In₂Cd₂Zn₃S₈ (space group F222), -2.4% biaxial strain in the (001) plane by HSE06 hybrid DFT → lowest Γ-point phonon frequency excluding acoustic modes (imaginary reported as negative) 42.03 cm-1
TlK₂RbBr₄ (space group P2/m), on the lattice of RbK2TlCl4 by HSE06 hybrid DFT → lowest Γ-point phonon frequency excluding acoustic modes (imaginary reported as negative) 24.72 cm-1
CuIn3Sb2Te2 (space group P-4m2) by rev-vdW-DF2 → lowest Γ-point phonon frequency excluding acoustic modes (imaginary reported as negative) -101.0 cm-1
AlLuIn₂S₆ (space group R3) by MACE-MPA-0 (machine-learned potential) → lowest Γ-point phonon frequency excluding acoustic modes (imaginary reported as negative) 70.80 cm-1
Pb₂Al₂KCs (space group P4mm), on the lattice of CsKIn2Pb2 by HSE06 hybrid DFT → lowest Γ-point phonon frequency excluding acoustic modes (imaginary reported as negative) 33.71 cm-1
Ba₂NF (space group R-3m) by r2SCAN meta-GGA → lowest Γ-point phonon frequency excluding acoustic modes (imaginary reported as negative) 53.94 cm-1
SnGe (space group C2/m), at 8 GPa by r2SCAN meta-GGA → lowest Γ-point phonon frequency excluding acoustic modes (imaginary reported as negative) 33.76 cm-1
SnBa₃S₄O (space group R3m) by HSE06 hybrid DFT → lowest Γ-point phonon frequency excluding acoustic modes (imaginary reported as negative) 48.83 cm-1
RhAu₂CsCl₆ (space group R-3), at 6 GPa by GGA-PBEsol → lowest Γ-point phonon frequency excluding acoustic modes (imaginary reported as negative) 25.59 cm-1
CaF2-type CoSi₂ by GFN1-xTB (tight binding) → lowest Γ-point phonon frequency excluding acoustic modes (imaginary reported as negative) 307.5 cm-1
Zn₃Mg₃S₂Se₄ (space group Cm) by GGA-PBEsol → lowest Γ-point phonon frequency excluding acoustic modes (imaginary reported as negative) 49.77 cm-1, average ε∞ 5.631, zero-frequency electronic refractive index (directional average) 2.373
MgZrPtAg (space group F-43m) by EAM (force field) → lowest Γ-point phonon frequency excluding acoustic modes (imaginary reported as negative) 110.1 cm-1